Computed values

Si-I, gold–fluorine defect pair (Au_Si–F_i), charge -1, spin 1/2, about Cs symmetry, nucleus: Si with 4 Si at 2.36 Å, 3.8 Å from the atom with the most spin, mean of 2 alike by hybrid DFT (HSE06) (remark: sensitive to the k-mesh) => local spin population from Voronoi analysis 0.020 electrons, integrated s spin density inside the atomic PAW sphere 0.002 electrons, Np↑ − Np↓ in the atom's PAW sphere 0.006 electrons, integrated d spin density inside the atomic PAW sphere 0.001 electrons
4H-SiC, iron-for-silicon substitution (FeSi), 4H polytype, charge +2, spin 1, on the hexagonal site of Si, about C3v symmetry, nucleus: Fe with 4 C at 1.91 Å, part of the defect and with the most spin by PBEsol on HSE06 geometries (remark: may be spin-contaminated) => local spin population from Voronoi analysis 1.800 electrons
monoclinic HfO2, vacancy–vacancy defect pair (VHf–VO), charge -3, spin 1/2, on the O site with 3 Hf at a mean 2.08 Å, about C1 symmetry, nucleus: O with 4 Hf at 2.12 to 2.26 Å, 4.88 Å from the atom with the most spin by r2SCAN on HSE06 geometries => local spin population from Voronoi analysis 0.010 electrons
α-quartz SiO2, carbon–carbon defect pair (CO–CO), charge -1, spin 1/2, about C1 symmetry, nucleus: C with 1 C at 1.48 Å and 2 Si at 1.80 to 1.81 Å, part of the defect and with the most spin by r2SCAN on HSE06 geometries => local spin population from Voronoi analysis 0.380 electrons
beta-Si3N4, carbon–vacancy defect pair (CSi–VN), charge -2, spin 1/2, on the N site with 3 Si at a mean 1.74 Å, about C1 symmetry, nucleus: Si with 4 N at 1.72 to 1.73 Å, 2.59 Å from the atom with the most spin by hybrid DFT (HSE06) => local spin population from Voronoi analysis 0.020 electrons, integrated s spin density inside the atomic PAW sphere 0.006 electrons, Np↑ − Np↓ in the atom's PAW sphere 0.009 electrons, integrated d spin density inside the atomic PAW sphere 0.002 electrons